Calculated properties

r2SCAN0 gives AuGaTe2 (space group I-42d) (+2.4% uniaxial strain along [110]) an energy difference ΔE with respect to the unstrained lattice of 3.413 meV per atom and an axial stress under uniaxial loading (tensile positive) of 1.538 GPa.
DFT (PBEsol) gives GdCo2Si2 (space group P4/mmm) (on the lattice of GdIr2Si2) a mean NN distance of 2.486 angstrom and a mean distance d_avg of the 4 nearest atoms from the Co site of 2.317 angstrom.
PBEsol+SOC predicts that NiGaF6 (space group R-3) has a magnetic moment per atom of 0.13 μB/atom.
HISS predicts that CrTiSiC3 (space group P3m1) has a volume of 11.5 A^3/atom.
r2SCAN meta-GGA gives Ta2WZrC4 (space group Cmmm) a ΔEf of -0.64 eV atom⁻¹.
PET-OMAD-S (machine-learned potential) predicts that TaHfWMo (space group F-43m) has a volume of 17.0 A^3/atom.
DFT-LDA gives K2Li3I5 (space group C2/m) a CBM effective mass of 0.29 m_e.
r2SCAN meta-GGA gives Li2LaBiTe4 (space group P2/m) a ΔEf of -1.09 eV atom⁻¹.
In experiments on unstrained NiPSe3 (C2/m), the optical gap is 1.2 eV. PBEsol+DMFT gives NiPSe3 (space group C2/m) (+3.6% biaxial strain in the (001) plane, other dimensions held) (remark: not the ground state) a calculated VBM–CBM gap of 1.78 eV.
DFT (PBEsol) predicts that NaIrS2 (space group P-3m1) (remark: doubtful) has a relative permittivity εr (electronic contribution, averaged over directions) of 10.03 and a directionally averaged long-wavelength refractive index of 3.167.
DFT (PBEsol) predicts that ordered LaZn0.5Cd0.5 (space group Pmm2) has a bulk modulus K of 36 GPa.
r2SCAN meta-GGA gives YLiSTe (space group R-3m) a calculated Eg^dir of 2.699 eV.
r2SCAN meta-GGA predicts that MgMoIr2 (space group P4/mmm) has a ΔEf of -0.39 eV atom⁻¹.
HSE06 hybrid DFT gives InSn (space group Pmmn) (remark: doubtful) a mean Fermi velocity ⟨vF⟩ of 10.42 10⁵ m/s.
DFT (PBEsol) predicts that LaHTeS (space group Pm) has a ΔEf of -1.11 eV atom⁻¹.
PBEsol+D3(BJ)-ATM gives Sr2GeO4 (space group I4/mmm) (+2% equibiaxial strain in (001)) a volume of 13.0 A^3/atom.